DFT results

r²SCAN gives Ca$_{3}$LaZn$_{4}$ [No. 123] an EFG V$_{zz}$ (La) of -2.94 ×10²¹ V/m², an EFG asymmetry parameter η at the La site of 0.00, a magnitude of the La quadrupole coupling constant of 14.6 MHz and a highest-frequency La NQR line of 3.13 MHz.
r2SCAN+rVV10 gives RbFeTe$_{2}$ [No. 15] a largest spin magnetic moment in an atom-centered sphere of 3.33 Bohr magnetons.
r²SCAN predicts that Rb$_{3}$(O$_{2}$)F$_{2}$ [No. 71] has a m$_{e}$* (DOS) of 17 m_e, an effective density of states in the conduction band at 300 K of 1.7e+21 cm⁻³, an energy offset of the next same-spin conduction band of 2.79 eV, an energy distance to the bottom of the conduction band of opposite spin of 2.77 eV, a hole effective mass of 8.4 m_e and a density of states effective mass of holes of 12 m_e.
r2SCAN+rVV10 gives Cs$_{3}$SbCl$_{7}$ [No. 127] a mean Bader basin volume V$_{Bader}$ of Cs of 39.4 Å³, a mean Bader basin volume V$_{Bader}$ of Sb of 14.9 Å³ and a mean Bader basin volume V$_{Bader}$ of Cl of 34.0 Å³.